Relaxed structures from a DFT study of Pd at the coincidence interface of Rh(111) with Ti-terminated TiN(111)

They can include metastable forms and reference structures, such as a clean host or a free molecule. Learned potentials proposed many of the starting structures, and made any amorphous part.

A periodic cell (N39PdRh95Ti52), relaxed in r2SCAN with the first 42 atoms held:
187
Lattice="10.7495 0 0 -5.3747 9.3093 0 5.3747 -3.1031 22.6404" pbc="T T T"
N -0.007 6.211 18.443
N 8.236 -2.382 18.465
N 11.131 -1.672 18.489
N 14.062 -0.972 18.465
N 6.213 -0.243 18.474
N 9.096 0.505 18.489
N 11.999 1.18 18.489
N 4.157 1.887 18.52
N 7.029 2.67 18.52
N 9.928 3.368 18.465
N 2.043 4.051 18.474
N 4.915 4.766 18.52
N 7.847 5.515 18.474
Ti 10.742 0.004 19.644
Ti 12.8 -2.107 19.669
Ti 4.987 -1.451 19.657
Ti 7.885 -0.723 19.669
Ti 2.906 0.68 19.663
Ti 5.868 1.402 19.665
Ti 8.7 2.19 19.663
Ti 11.541 2.843 19.669
Ti 3.639 3.527 19.665
Ti 6.594 4.395 19.665
Ti 9.505 5.058 19.657
Ti 1.61 5.716 19.657
Ti 4.495 6.453 19.663
Rh 3.951 -0.752 21.787
Rh 6.628 -0.761 21.791
Rh 9.431 -0.79 21.755
Rh 12.085 -0.733 21.755
Rh 8.003 1.464 21.804
Rh 10.709 1.537 21.755
Rh 2.626 1.647 21.804
Rh 9.418 3.81 21.787
Rh 1.387 3.95 21.791
Rh 8.087 6.134 21.791
Rh -0.007 6.211 21.763
Rh 5.473 6.212 21.804
Rh 2.733 6.264 21.787
Rh 5.28 1.582 21.918
Rh 6.732 3.795 21.918
Rh 4.089 3.946 21.918
Rh -0.03 1.545 1.421
Rh 8.061 1.538 1.408
Rh 2.662 1.562 1.409
Rh 5.387 1.558 1.404
Rh -1.391 3.879 1.444
Rh 1.297 3.862 1.438
Rh 4.014 3.868 1.406
Rh 6.703 3.901 1.405
Rh 2.705 6.179 1.446
Rh 5.382 6.227 1.409
Rh -2.694 6.258 1.437
Rh 1.377 8.517 1.438
Rh 4.047 8.524 1.421
Rh -4.036 8.566 1.421
Rh -1.334 8.578 1.444
Rh -0.006 6.212 1.48
Rh 1.333 0.79 3.61
Rh 4.028 0.796 3.612
Rh 6.715 0.779 3.612
Rh 9.395 0.776 3.611
Rh -0.024 3.103 3.617
Rh 2.678 3.108 3.61
Rh 5.368 3.109 3.605
Rh 8.04 3.105 3.612
Rh -1.362 5.44 3.623
Rh 1.339 5.425 3.624
Rh 4.035 5.426 3.612
Rh 6.71 5.441 3.609
Rh -2.692 7.782 3.617
Rh 0.001 7.771 3.624
Rh 2.694 7.752 3.617
Rh 5.376 7.765 3.612
Rh 2.681 0.011 5.801
Rh 5.381 0.015 5.795
Rh 8.068 0.011 5.799
Rh 10.742 0.008 5.808
Rh 1.331 2.321 5.802
Rh 4.026 2.328 5.802
Rh 6.714 2.341 5.801
Rh 9.395 2.337 5.805
Rh 2.677 4.644 5.797
Rh -0.017 4.654 5.79
Rh 5.359 4.66 5.8
Rh 8.039 4.673 5.797
Rh -1.355 7 5.79
Rh 1.346 6.985 5.79
Rh 4.025 6.984 5.803
Rh 6.699 6.999 5.802
Rh -0.009 6.213 7.933
Rh 6.747 -0.762 7.968
Rh 9.396 -0.777 7.992
Rh 4.062 -0.743 7.973
Rh 12.101 -0.747 8
Rh 2.699 1.556 8.003
Rh 5.389 1.572 7.994
Rh 8.045 1.578 8.005
Rh 10.721 1.557 8.014
Rh 1.318 3.851 7.97
Rh 4.021 3.86 7.994
Rh 6.687 3.9 7.99
Rh 9.358 3.909 7.975
Rh 2.681 6.17 7.979
Rh 5.351 6.192 7.999
Rh 8.028 6.249 7.972
Rh 1.271 5.379 10.139
Rh -1.37 5.525 10.141
Rh 0.073 7.743 10.139
Rh 2.711 7.675 10.249
Rh 1.313 0.824 10.308
Rh 4.1 0.777 10.263
Rh 6.782 0.759 10.267
Rh 9.397 0.765 10.305
Rh -0.111 3.114 10.254
Rh 2.628 3.059 10.272
Rh 5.369 3.111 10.296
Rh 8.022 3.182 10.267
Rh 3.965 5.364 10.274
Rh 6.707 5.489 10.271
Pd 5.403 7.775 10.289
Rh -2.624 7.851 10.257
Ti 4.871 -1.395 12.397
Ti 7.834 -0.671 12.393
Ti 10.739 0.028 12.42
Ti 2.852 0.73 12.391
Ti 5.749 1.459 12.401
Ti 8.681 2.119 12.392
Ti 0.866 2.871 12.396
Ti 3.751 3.598 12.405
Ti 6.603 4.26 12.405
Ti 9.515 4.924 12.392
Ti 1.718 5.789 12.395
Ti 4.552 6.45 12.41
Ti 7.416 7.127 12.396
N 0.443 4.552 13.541
N -1.671 6.649 13.538
N 1.204 7.431 13.538
N 9.486 -1.172 13.563
N 12.389 -0.495 13.566
N 4.523 0.251 13.583
N 7.421 0.98 13.592
N 10.354 1.683 13.57
N 2.499 2.39 13.594
N 5.367 3.104 13.617
N 8.262 3.803 13.585
N 3.316 5.264 13.59
N 6.181 5.948 13.592
Ti -0.009 6.209 14.745
Ti 11.143 -1.673 14.784
Ti 3.288 -0.961 14.774
Ti 6.187 -0.228 14.772
Ti 9.089 0.491 14.789
Ti 11.995 1.19 14.792
Ti 4.134 1.906 14.787
Ti 7.024 2.638 14.788
Ti 9.929 3.343 14.776
Ti 2.071 4.066 14.773
Ti 4.947 4.774 14.789
Ti 7.842 5.484 14.772
Ti 2.883 6.944 14.774
N 12.801 -2.153 16.023
N 4.951 -1.431 16.014
N 7.843 -0.701 16.025
N 10.742 0.004 16.028
N 2.892 0.71 16.035
N 5.784 1.439 16.046
N 8.682 2.161 16.034
N 11.581 2.868 16.025
N 3.715 3.58 16.047
N 6.604 4.301 16.046
N 9.505 5.016 16.014
N 1.645 5.737 16.014
N 4.53 6.451 16.033
Ti 6.602 -1.899 17.273
Ti 9.492 -1.182 17.267
Ti 12.395 -0.487 17.267
Ti 4.547 0.235 17.286
Ti 7.445 0.969 17.284
Ti 10.34 1.683 17.268
Ti 2.476 2.378 17.285
Ti 5.368 3.107 17.316
Ti 8.265 3.834 17.287
Ti 0.415 4.542 17.273
Ti 3.29 5.253 17.288
Ti 6.182 5.976 17.284
Ti 9.087 6.679 17.273

A periodic cell (N39PdRh95Ti52), relaxed in r2SCAN with the first 42 atoms held:
187
Lattice="10.7495 0 0 -5.3747 9.3093 0 5.3747 -3.1031 22.6404" pbc="T T T"
N -0.007 6.211 18.443
N 8.236 -2.382 18.465
N 11.131 -1.672 18.489
N 14.062 -0.972 18.465
N 6.213 -0.243 18.474
N 9.096 0.505 18.489
N 11.999 1.18 18.489
N 4.157 1.887 18.52
N 7.029 2.67 18.52
N 9.928 3.368 18.465
N 2.043 4.051 18.474
N 4.915 4.766 18.52
N 7.847 5.515 18.474
Ti 10.742 0.004 19.644
Ti 12.8 -2.107 19.669
Ti 4.987 -1.451 19.657
Ti 7.885 -0.723 19.669
Ti 2.906 0.68 19.663
Ti 5.868 1.402 19.665
Ti 8.7 2.19 19.663
Ti 11.541 2.843 19.669
Ti 3.639 3.527 19.665
Ti 6.594 4.395 19.665
Ti 9.505 5.058 19.657
Ti 1.61 5.716 19.657
Ti 4.495 6.453 19.663
Rh 3.951 -0.752 21.787
Rh 6.628 -0.761 21.791
Rh 9.431 -0.79 21.755
Rh 12.085 -0.733 21.755
Rh 8.003 1.464 21.804
Rh 10.709 1.537 21.755
Rh 2.626 1.647 21.804
Rh 9.418 3.81 21.787
Rh 1.387 3.95 21.791
Rh 8.087 6.134 21.791
Rh -0.007 6.211 21.763
Rh 5.473 6.212 21.804
Rh 2.733 6.264 21.787
Rh 5.28 1.582 21.918
Rh 6.732 3.795 21.918
Rh 4.089 3.946 21.918
Rh -0.027 1.544 1.421
Rh 8.064 1.538 1.408
Rh 2.663 1.561 1.409
Rh 5.39 1.557 1.404
Rh -1.389 3.879 1.444
Rh 1.299 3.862 1.438
Rh 4.017 3.868 1.405
Rh 6.705 3.901 1.405
Rh 2.707 6.178 1.445
Rh 5.385 6.227 1.409
Rh -2.692 6.258 1.438
Rh 1.38 8.516 1.438
Rh 4.05 8.524 1.422
Rh -4.033 8.566 1.419
Rh -1.333 8.577 1.444
Rh -0.004 6.212 1.48
Rh 1.337 0.789 3.612
Rh 4.033 0.797 3.61
Rh 6.719 0.781 3.609
Rh 9.398 0.776 3.611
Rh -0.02 3.102 3.616
Rh 2.682 3.107 3.609
Rh 5.372 3.109 3.604
Rh 8.044 3.105 3.612
Rh -1.358 5.439 3.623
Rh 1.343 5.425 3.624
Rh 4.039 5.426 3.611
Rh 6.714 5.44 3.609
Rh -2.688 7.782 3.618
Rh 0.006 7.772 3.622
Rh 2.699 7.753 3.617
Rh 5.38 7.764 3.615
Rh 2.687 0.009 5.8
Rh 5.389 0.015 5.796
Rh 8.074 0.012 5.801
Rh 10.748 0.007 5.807
Rh 1.337 2.319 5.799
Rh 4.033 2.327 5.802
Rh 6.72 2.341 5.802
Rh 9.4 2.337 5.805
Rh 2.684 4.643 5.794
Rh -0.011 4.654 5.79
Rh 5.365 4.66 5.802
Rh 8.045 4.672 5.797
Rh -1.348 7 5.787
Rh 1.353 6.986 5.789
Rh 4.031 6.985 5.803
Rh 6.706 6.999 5.8
Rh -0.013 6.22 7.927
Rh 6.759 -0.765 7.972
Rh 9.416 -0.783 8.006
Rh 12.102 -0.751 8.009
Rh 4.068 -0.746 7.973
Rh 2.705 1.552 8.001
Rh 5.397 1.571 7.991
Rh 8.055 1.581 8.005
Rh 10.73 1.559 8.008
Rh 1.327 3.839 7.955
Rh 4.023 3.861 7.996
Rh 6.695 3.9 7.991
Rh 9.37 3.915 7.983
Rh 2.697 6.178 7.96
Rh 5.363 6.2 8.004
Rh 8.036 6.248 7.967
Pd 1.285 5.368 10.138
Rh 0.082 7.758 10.141
Rh -1.377 5.53 10.153
Rh 2.75 7.687 10.247
Rh 9.407 0.743 10.3
Rh 1.31 0.805 10.301
Rh 4.115 0.77 10.264
Rh 6.794 0.767 10.268
Rh 2.652 3.043 10.269
Rh -0.117 3.088 10.259
Rh 5.376 3.109 10.296
Rh 8.031 3.194 10.268
Rh 4.005 5.378 10.264
Rh 6.703 5.512 10.267
Rh 5.409 7.783 10.302
Rh -2.634 7.859 10.255
Ti 4.866 -1.399 12.392
Ti 7.825 -0.673 12.392
Ti 10.741 0.001 12.414
Ti 2.85 0.73 12.388
Ti 5.746 1.458 12.402
Ti 8.68 2.114 12.387
Ti 0.86 2.858 12.394
Ti 3.746 3.603 12.398
Ti 6.601 4.261 12.402
Ti 9.502 4.925 12.396
Ti 1.715 5.793 12.438
Ti 4.562 6.476 12.391
Ti 7.407 7.128 12.394
N 0.439 4.55 13.535
N -1.674 6.648 13.542
N 1.202 7.43 13.543
N 9.483 -1.17 13.569
N 12.388 -0.497 13.567
N 4.521 0.249 13.583
N 7.419 0.979 13.592
N 10.35 1.679 13.568
N 2.497 2.389 13.593
N 5.364 3.106 13.614
N 8.258 3.8 13.586
N 3.311 5.268 13.585
N 6.177 5.95 13.592
Ti -0.013 6.208 14.749
Ti 11.143 -1.674 14.791
Ti 3.287 -0.96 14.774
Ti 6.187 -0.232 14.771
Ti 9.087 0.496 14.79
Ti 11.992 1.188 14.791
Ti 4.132 1.907 14.785
Ti 7.021 2.638 14.786
Ti 9.928 3.345 14.773
Ti 2.066 4.062 14.774
Ti 4.938 4.776 14.785
Ti 7.839 5.483 14.774
Ti 2.883 6.943 14.78
N 12.801 -2.153 16.024
N 4.949 -1.431 16.015
N 7.842 -0.7 16.026
N 10.741 0.004 16.029
N 2.891 0.71 16.034
N 5.782 1.438 16.044
N 8.68 2.162 16.034
N 11.579 2.867 16.025
N 3.714 3.58 16.045
N 6.601 4.301 16.045
N 9.502 5.015 16.015
N 1.643 5.736 16.015
N 4.528 6.45 16.035
Ti 6.601 -1.899 17.275
Ti 9.491 -1.181 17.267
Ti 12.394 -0.487 17.267
Ti 4.547 0.236 17.286
Ti 7.444 0.97 17.285
Ti 10.34 1.682 17.267
Ti 2.477 2.377 17.283
Ti 5.368 3.108 17.315
Ti 8.265 3.833 17.286
Ti 0.414 4.542 17.275
Ti 3.29 5.253 17.288
Ti 6.181 5.975 17.284
Ti 9.085 6.679 17.272

A periodic cell (N39PdRh95Ti52), relaxed in r2SCAN with the first 42 atoms held:
187
Lattice="10.7495 0 0 -5.3747 9.3093 0 5.3747 -3.1031 22.6404" pbc="T T T"
N -0.007 6.211 18.443
N 8.236 -2.382 18.465
N 11.131 -1.672 18.489
N 14.062 -0.972 18.465
N 6.213 -0.243 18.474
N 9.096 0.505 18.489
N 11.999 1.18 18.489
N 4.157 1.887 18.52
N 7.029 2.67 18.52
N 9.928 3.368 18.465
N 2.043 4.051 18.474
N 4.915 4.766 18.52
N 7.847 5.515 18.474
Ti 10.742 0.004 19.644
Ti 12.8 -2.107 19.669
Ti 4.987 -1.451 19.657
Ti 7.885 -0.723 19.669
Ti 2.906 0.68 19.663
Ti 5.868 1.402 19.665
Ti 8.7 2.19 19.663
Ti 11.541 2.843 19.669
Ti 3.639 3.527 19.665
Ti 6.594 4.395 19.665
Ti 9.505 5.058 19.657
Ti 1.61 5.716 19.657
Ti 4.495 6.453 19.663
Rh 3.951 -0.752 21.787
Rh 6.628 -0.761 21.791
Rh 9.431 -0.79 21.755
Rh 12.085 -0.733 21.755
Rh 8.003 1.464 21.804
Rh 10.709 1.537 21.755
Rh 2.626 1.647 21.804
Rh 9.418 3.81 21.787
Rh 1.387 3.95 21.791
Rh 8.087 6.134 21.791
Rh -0.007 6.211 21.763
Rh 5.473 6.212 21.804
Rh 2.733 6.264 21.787
Rh 5.28 1.582 21.918
Rh 6.732 3.795 21.918
Rh 4.089 3.946 21.918
Rh -0.03 1.544 1.421
Rh 8.062 1.536 1.407
Rh 2.661 1.56 1.409
Rh 5.388 1.555 1.405
Rh -1.392 3.878 1.444
Rh 1.297 3.86 1.438
Rh 4.014 3.866 1.405
Rh 6.704 3.9 1.405
Rh 2.705 6.177 1.445
Rh 5.382 6.225 1.409
Rh -2.694 6.256 1.435
Rh 1.378 8.515 1.438
Rh 4.047 8.522 1.421
Rh -4.035 8.563 1.422
Rh -1.334 8.575 1.444
Rh -0.006 6.211 1.48
Rh 1.333 0.786 3.611
Rh 4.03 0.793 3.61
Rh 6.715 0.777 3.61
Rh 9.395 0.772 3.612
Rh -0.023 3.099 3.616
Rh 2.678 3.104 3.61
Rh 5.369 3.106 3.604
Rh 8.041 3.101 3.612
Rh -1.361 5.437 3.624
Rh 1.34 5.423 3.624
Rh 4.035 5.424 3.612
Rh 6.711 5.438 3.611
Rh -2.691 7.78 3.619
Rh 0.003 7.769 3.624
Rh 2.696 7.75 3.618
Rh 5.376 7.762 3.612
Rh 2.682 0.004 5.801
Rh 5.385 0.01 5.798
Rh 8.07 0.007 5.802
Rh 10.741 0.002 5.81
Rh 1.331 2.316 5.801
Rh 4.028 2.323 5.8
Rh 6.715 2.336 5.803
Rh 9.395 2.331 5.805
Rh -0.016 4.65 5.788
Rh 2.678 4.64 5.796
Rh 5.36 4.656 5.8
Rh 8.041 4.668 5.795
Rh -1.353 6.995 5.788
Rh 1.349 6.981 5.792
Rh 4.026 6.981 5.806
Rh 6.701 6.994 5.799
Rh -0.008 6.209 7.933
Rh 4.063 -0.753 7.975
Rh 6.752 -0.768 7.971
Rh 9.405 -0.79 8.009
Rh 12.096 -0.76 8.007
Rh 2.697 1.538 7.982
Rh 5.388 1.567 7.997
Rh 8.048 1.572 8.005
Rh 10.725 1.556 8.016
Rh 1.311 3.849 7.962
Rh 4.03 3.857 7.981
Rh 6.69 3.897 7.992
Rh 9.358 3.905 7.975
Rh 2.681 6.159 7.984
Rh 5.356 6.193 8.003
Rh 8.032 6.242 7.969
Rh 1.268 5.378 10.146
Rh -1.369 5.518 10.139
Rh 0.079 7.733 10.14
Rh 9.398 0.736 10.303
Rh 1.29 0.774 10.301
Rh 4.123 0.751 10.272
Rh 6.787 0.76 10.271
Pd 2.623 3.044 10.258
Rh -0.134 3.1 10.259
Rh 5.383 3.105 10.299
Rh 8.021 3.185 10.267
Rh 3.989 5.375 10.268
Rh 6.697 5.505 10.269
Rh 2.732 7.667 10.255
Rh 5.401 7.775 10.303
Rh -2.643 7.853 10.251
Ti 4.869 -1.393 12.395
Ti 7.828 -0.669 12.395
Ti 10.738 0.003 12.416
Ti 2.848 0.723 12.384
Ti 5.748 1.459 12.403
Ti 8.679 2.116 12.389
Ti 0.847 2.865 12.4
Ti 3.774 3.62 12.424
Ti 6.607 4.264 12.404
Ti 9.514 4.928 12.393
Ti 1.718 5.796 12.395
Ti 4.57 6.476 12.394
Ti 7.41 7.129 12.396
N 0.442 4.554 13.54
N -1.67 6.651 13.539
N 1.203 7.433 13.541
N 9.484 -1.17 13.57
N 12.388 -0.496 13.568
N 4.522 0.253 13.585
N 7.421 0.981 13.595
N 10.351 1.684 13.568
N 2.502 2.394 13.575
N 5.368 3.109 13.618
N 8.262 3.804 13.585
N 3.318 5.271 13.586
N 6.183 5.953 13.596
Ti -0.009 6.211 14.744
Ti 11.145 -1.67 14.792
Ti 3.29 -0.96 14.774
Ti 6.187 -0.226 14.774
Ti 9.089 0.498 14.791
Ti 11.997 1.195 14.785
Ti 4.128 1.909 14.783
Ti 7.02 2.64 14.786
Ti 9.926 3.344 14.776
Ti 2.07 4.064 14.767
Ti 4.948 4.779 14.792
Ti 7.845 5.486 14.774
Ti 2.885 6.94 14.775
N 12.802 -2.152 16.024
N 4.951 -1.43 16.014
N 7.843 -0.7 16.025
N 10.742 0.007 16.028
N 2.891 0.711 16.033
N 5.782 1.44 16.045
N 8.681 2.163 16.034
N 11.581 2.869 16.023
N 3.714 3.582 16.044
N 6.605 4.303 16.047
N 9.505 5.017 16.014
N 1.645 5.737 16.013
N 4.529 6.452 16.035
Ti 6.601 -1.898 17.274
Ti 9.49 -1.181 17.268
Ti 12.395 -0.486 17.267
Ti 4.547 0.237 17.286
Ti 7.446 0.97 17.285
Ti 10.341 1.681 17.267
Ti 2.476 2.378 17.284
Ti 5.368 3.107 17.316
Ti 8.265 3.834 17.286
Ti 0.415 4.543 17.272
Ti 3.29 5.254 17.288
Ti 6.181 5.976 17.284
Ti 9.086 6.68 17.273

A periodic cell (N39PdRh95Ti52), relaxed in r2SCAN with the first 42 atoms held:
187
Lattice="10.7495 0 0 -5.3747 9.3093 0 5.3747 -3.1031 22.6404" pbc="T T T"
N -0.007 6.211 18.443
N 8.236 -2.382 18.465
N 11.131 -1.672 18.489
N 14.062 -0.972 18.465
N 6.213 -0.243 18.474
N 9.096 0.505 18.489
N 11.999 1.18 18.489
N 4.157 1.887 18.52
N 7.029 2.67 18.52
N 9.928 3.368 18.465
N 2.043 4.051 18.474
N 4.915 4.766 18.52
N 7.847 5.515 18.474
Ti 10.742 0.004 19.644
Ti 12.8 -2.107 19.669
Ti 4.987 -1.451 19.657
Ti 7.885 -0.723 19.669
Ti 2.906 0.68 19.663
Ti 5.868 1.402 19.665
Ti 8.7 2.19 19.663
Ti 11.541 2.843 19.669
Ti 3.639 3.527 19.665
Ti 6.594 4.395 19.665
Ti 9.505 5.058 19.657
Ti 1.61 5.716 19.657
Ti 4.495 6.453 19.663
Rh 3.951 -0.752 21.787
Rh 6.628 -0.761 21.791
Rh 9.431 -0.79 21.755
Rh 12.085 -0.733 21.755
Rh 8.003 1.464 21.804
Rh 10.709 1.537 21.755
Rh 2.626 1.647 21.804
Rh 9.418 3.81 21.787
Rh 1.387 3.95 21.791
Rh 8.087 6.134 21.791
Rh -0.007 6.211 21.763
Rh 5.473 6.212 21.804
Rh 2.733 6.264 21.787
Rh 5.28 1.582 21.918
Rh 6.732 3.795 21.918
Rh 4.089 3.946 21.918
Rh -0.03 1.544 1.421
Rh 8.061 1.537 1.408
Rh 2.661 1.561 1.407
Rh 5.386 1.556 1.405
Rh -1.392 3.878 1.444
Rh 1.297 3.86 1.438
Rh 4.014 3.866 1.405
Rh 6.702 3.9 1.405
Rh 2.705 6.178 1.446
Rh 5.381 6.226 1.409
Rh -2.694 6.256 1.437
Rh 1.377 8.515 1.438
Rh 4.046 8.523 1.421
Rh -4.036 8.565 1.422
Rh -1.335 8.577 1.445
Rh -0.007 6.211 1.48
Rh 1.332 0.787 3.613
Rh 4.028 0.794 3.614
Rh 6.713 0.78 3.608
Rh 9.394 0.774 3.61
Rh -0.025 3.101 3.616
Rh 2.677 3.104 3.61
Rh 5.367 3.108 3.603
Rh 8.039 3.104 3.612
Rh -1.363 5.438 3.624
Rh 1.338 5.424 3.624
Rh 4.034 5.424 3.612
Rh 6.709 5.439 3.609
Rh -2.693 7.78 3.617
Rh 0.001 7.77 3.624
Rh 2.694 7.751 3.618
Rh 5.375 7.763 3.611
Rh 2.679 0.008 5.801
Rh 5.382 0.013 5.795
Rh 8.068 0.01 5.798
Rh 10.74 0.005 5.808
Rh 1.33 2.319 5.801
Rh 4.025 2.325 5.801
Rh 6.712 2.34 5.803
Rh 9.392 2.335 5.804
Rh 2.677 4.64 5.795
Rh -0.018 4.652 5.79
Rh 5.357 4.66 5.802
Rh 8.038 4.671 5.796
Rh -1.356 6.997 5.79
Rh 1.347 6.983 5.791
Rh 4.023 6.982 5.805
Rh 6.698 6.996 5.802
Rh -0.007 6.211 7.938
Rh 6.737 -0.759 7.958
Rh 9.411 -0.781 7.991
Rh 12.094 -0.753 8.007
Rh 4.056 -0.747 7.971
Rh 2.697 1.552 8.005
Rh 5.387 1.569 7.994
Rh 8.044 1.573 8.008
Rh 10.721 1.557 8.007
Rh 1.319 3.845 7.968
Rh 4.018 3.856 7.99
Rh 6.686 3.899 7.991
Rh 9.355 3.907 7.975
Rh 2.676 6.158 7.975
Rh 5.347 6.198 8.01
Rh 8.027 6.242 7.968
Rh -1.376 5.525 10.142
Rh 0.056 7.739 10.128
Rh 1.253 5.354 10.152
Pd 2.731 7.659 10.24
Rh 1.3 0.803 10.3
Rh 4.107 0.769 10.268
Rh 6.781 0.768 10.277
Rh 9.402 0.762 10.296
Rh -0.114 3.105 10.252
Rh 2.627 3.056 10.267
Rh 5.366 3.104 10.296
Rh 8.022 3.185 10.265
Rh 3.991 5.352 10.277
Rh 6.69 5.508 10.269
Rh 5.419 7.784 10.309
Rh -2.646 7.857 10.252
Ti 4.875 -1.391 12.39
Ti 7.827 -0.641 12.43
Ti 10.738 0.001 12.411
Ti 2.85 0.732 12.387
Ti 5.746 1.462 12.405
Ti 8.686 2.121 12.387
Ti 0.866 2.866 12.396
Ti 3.751 3.599 12.402
Ti 6.607 4.26 12.402
Ti 9.517 4.927 12.392
Ti 1.717 5.782 12.399
Ti 4.576 6.466 12.393
Ti 7.413 7.129 12.397
N 0.446 4.552 13.54
N -1.668 6.651 13.537
N 1.206 7.433 13.533
N 9.486 -1.172 13.567
N 12.389 -0.496 13.567
N 4.521 0.251 13.584
N 7.422 0.983 13.598
N 10.355 1.683 13.568
N 2.499 2.391 13.593
N 5.368 3.108 13.616
N 8.264 3.806 13.585
N 3.319 5.265 13.586
N 6.184 5.949 13.593
Ti -0.006 6.215 14.741
Ti 11.14 -1.671 14.788
Ti 3.289 -0.96 14.774
Ti 6.187 -0.229 14.775
Ti 9.094 0.495 14.793
Ti 11.995 1.191 14.791
Ti 4.132 1.909 14.787
Ti 7.026 2.635 14.786
Ti 9.929 3.346 14.776
Ti 2.071 4.064 14.773
Ti 4.946 4.774 14.787
Ti 7.845 5.484 14.774
Ti 2.884 6.943 14.771
N 12.802 -2.153 16.023
N 4.951 -1.43 16.014
N 7.844 -0.701 16.025
N 10.743 0.005 16.03
N 2.892 0.71 16.034
N 5.783 1.44 16.046
N 8.683 2.163 16.035
N 11.581 2.868 16.025
N 3.715 3.581 16.046
N 6.605 4.302 16.045
N 9.506 5.018 16.013
N 1.646 5.738 16.013
N 4.53 6.451 16.034
Ti 6.602 -1.899 17.274
Ti 9.492 -1.181 17.268
Ti 12.396 -0.487 17.266
Ti 4.547 0.236 17.286
Ti 7.445 0.971 17.286
Ti 10.34 1.683 17.267
Ti 2.477 2.378 17.284
Ti 5.369 3.108 17.316
Ti 8.264 3.834 17.287
Ti 0.415 4.543 17.273
Ti 3.291 5.253 17.287
Ti 6.183 5.976 17.284
Ti 9.087 6.679 17.272
